Simulation summary

With r²SCAN+rVV10 with HSE06 band edges, we obtain for a vertical PtO₂/HfS₃ heterostructure of monolayers (remark: this method failed a lab check: barrier for holes) a hole barrier from the lower sheet into the upper of 1.58 eV. Calculations on a vertical PtTeS/SnSb₂Te₄ heterostructure of monolayers with r²SCAN+rVV10 with HSE06 band edges (remark: unreliable, as it has next to no gap; this method failed a lab check: barrier for holes) yield a hole barrier from the lower sheet into the upper of 0.895 eV. With r²SCAN+rVV10 with HSE06 band edges, we obtain for a vertical CdCl₂/HfS₃ heterostructure of monolayers (remark: this method failed a lab check: barrier for holes) a hole barrier from the lower sheet into the upper of 2.38 eV. Calculations on a vertical LaOCl/SnS heterostructure of monolayers with r²SCAN+rVV10 with HSE06 band edges (remark: this method failed a lab check: barrier for holes) yield a hole barrier from the lower sheet into the upper of 3.02 eV. Calculations on a vertical MgI₂/HfSSe heterostructure of monolayers with r²SCAN+rVV10 with HSE06 band edges (remark: this method failed a lab check: barrier for holes) yield a hole barrier from the lower sheet into the upper of 0.562 eV. Calculations on a vertical Sb₂Te₂Se/HfNBr heterostructure of monolayers with r²SCAN+rVV10 with HSE06 band edges (remark: this method failed a lab check: barrier for holes) yield a hole barrier from the lower sheet into the upper of -1.82 eV. Calculations on a vertical CdPSe₃/WTeSe heterostructure of monolayers with r²SCAN+rVV10 with HSE06 band edges (remark: this method failed a lab check: barrier for holes) yield a hole barrier from the lower sheet into the upper of 0.842 eV. With r²SCAN+rVV10 with HSE06 band edges, we obtain for a vertical BN/CdI₂ heterostructure of monolayers (remark: this method failed a lab check: barrier for holes) a hole barrier from the lower sheet into the upper of 0.0434 eV. With r²SCAN+rVV10 with HSE06 band edges, we obtain for a vertical CdBr₂/phosphorene heterostructure of monolayers (remark: this method failed a lab check: barrier for holes) a hole barrier from the lower sheet into the upper of 2.52 eV. Calculations on a vertical SrFI/CdPSe₃ heterostructure of monolayers with r²SCAN+rVV10 with HSE06 band edges (remark: this method failed a lab check: barrier for holes) yield a hole barrier from the lower sheet into the upper of 0.978 eV. Calculations on a vertical ZrNBr/SnS₂ heterostructure of monolayers with r²SCAN+rVV10 with HSE06 band edges (remark: this method failed a lab check: barrier for holes) yield a hole barrier from the lower sheet into the upper of -0.383 eV. With r²SCAN+rVV10 with HSE06 band edges, we obtain for a vertical ZrSSe/PtTeSe heterostructure of monolayers (remark: this method failed a lab check: barrier for holes) a hole barrier from the lower sheet into the upper of 0.619 eV. With r²SCAN+rVV10 with HSE06 band edges, we obtain for a vertical WSe₂/GaS heterostructure of monolayers (remark: this method failed a lab check: barrier for holes) a hole barrier from the lower sheet into the upper of -1.58 eV. Calculations on a vertical CdCl₂/WSe₂ heterostructure of monolayers with r²SCAN+rVV10 with HSE06 band edges (remark: this method failed a lab check: barrier for holes) yield a hole barrier from the lower sheet into the upper of 3.70 eV. With r²SCAN+rVV10 with HSE06 band edges, we obtain for a vertical PtSe₂/GaGeTe heterostructure of monolayers (remark: this method failed a lab check: barrier for holes) a hole barrier from the lower sheet into the upper of 0.461 eV. With r²SCAN+rVV10 with HSE06 band edges, we obtain for MoSTe on GaGeTe (remark: this method failed a lab check: barrier for holes) a hole barrier from the lower sheet into the upper of -0.550 eV.